DFT results

| Crystal | Case | Theory | Remark | Result |
|---|---|---|---|---|
| AlN(10-10), with one OH on each top Al and one H on each top N, after replacing 6.5 OH per nm² by F | 0.93 nm² cell | r²SCAN+rVV10 | from a provisional projection; the starting surface has a lower form | pre-modification mean ICOHP of the back bonds to N that survive, at surface Al that becomes bonded to 1 added F -5.43 eV; mean ICOHP of remaining aluminum–nitrogen back bonds after the modification at surface Al attached to 1 added F -5.44 eV |
| restructured amorphous Si3N4 surface bearing NH2 and NH following exchange of 2.6 NH2 per nm² for chlorine | 1.16 nm² cell | r²SCAN+rVV10 | from a provisional projection; one patch of a glass that a learned potential made | pre-modification mean ICOHP of the back bonds to N that survive, at surface Si that becomes bonded to 1 added Cl -7.84 eV; mean ICOHP of remaining silicon–nitrogen back bonds after the modification at surface Si attached to 1 added Cl -7.89 eV |
| TiN(100) slab, initially bare, with H surface coverage of 22.4 atoms per square nanometre | 0.71 nm² cell | r²SCAN+rVV10 | a rebuilt layer, which a real surface needn't reach; from a provisional projection | pre-modification mean ICOHP of the back bonds to N that survive, at surface Ti that becomes bonded to 1 added H -3.28 eV; mean ICOHP of remaining titanium–nitrogen back bonds after the modification at surface Ti attached to 1 added H -3.25 eV |